Calculated properties

According to r²SCAN+D3(BJ), trigonal Nb<sub>3</sub>ZrCN<sub>3</sub> (P3m1, #156) has a density of states within about 0.4 eV of the Fermi level of 0.366 states/eV per atom.
According to r2SCAN meta-GGA, a neutral missing Ag atom in tetragonal AgAuPdSc (I-4m2, #119) (supercell of 32 atoms) has a density of states within about 0.4 eV of the Fermi level of 0.426 states/eV per atom.
According to r2SCAN meta-GGA, the (11-20) facet of trigonal ordered Mg<sub>0.5</sub>Cd<sub>0.25</sub>Hg<sub>0.25</sub>Te (P3m1, #156) (film thickness 4.6 Å) has an ionization potential of 5.80 eV.
According to r²SCAN+rVV10, neutral interstitial Co in tetragonal Al<sub>2</sub>Co (P4/mmm, #123) (supercell of 24 atoms) has a density of states within about 0.4 eV of the Fermi level of 0.399 states/eV per atom.